First-principles data

AgRhF6 (P21/c) by r2SCAN meta-GGA -> bulk-to-shear modulus ratio 2.27, longitudinal speed of sound 3.00 km/s, shear sound velocity 1.58 km/s, average sound velocity 1.77 km/s, θ$_D$ 219 K, minimal lattice thermal conductivity (k$_{min}$) 0.59 W/mK
Ca$_3$PSb (C2/m, #12) by r²SCAN+rVV10 -> 5s orbital population per Sb atom (occupied states) 1.8, barycentre of the filled part of the Sb 5s band referenced to the valence band edge E$_v$ -8.61 eV, 5p orbital population per Sb atom (occupied states) 4.9, barycentre of the filled part of the Sb 5p band referenced to the valence band edge E$_v$ -1.71 eV, 3p orbital population per P atom (occupied states) 4.9, barycentre of the filled part of the P 3p band referenced to the valence band edge E$_v$ -1.81 eV